Simulation summary

Task: estimate the DFT-HSE06 result for H interstitial near the o-Hf0.5Zr0.5O2(100)/a-Al2O3 interface (0.2 Å into the orthorhombic Hf0.5Zr0.5O2 from interface 2, bonded to 1 O at charge +1, bonded to 1 Al at charge -1) (remark: one site in one model; a metastable level; the H stays a proton, with its electrons on the stack's own atoms; its depth differs with its charge; this method missed its lab check).
Answer: transition level above valence band of orthorhombic Hf0.5Zr0.5O2 (0/-1) 2.50 eV, transition level below conduction band of orthorhombic Hf0.5Zr0.5O2 (0/-1) 3.06 eV, transition level above valence band of amorphous Al2O3 (0/-1) 2.02 eV and transition level below conduction band of amorphous Al2O3 (0/-1) 3.42 eV